triclinic C10H8O3 (P-1)
functional: r2SCAN + SOC
spin splitting ΔEVB: 0.00 meV
valence-band spin-splitting coefficient α: 0.00 eV Å
spin-orbit-induced spin splitting in the conduction band: 0.00 meV
coefficient α of the linear-in-k spin splitting in the conduction band: 0.00 eV Å

orthorhombic K2Li4AsP (Pmm2)
functional: r2SCAN + SOC
spin splitting ΔEVB: 0.00 meV
spin-orbit-induced spin splitting in the conduction band: 0.00 meV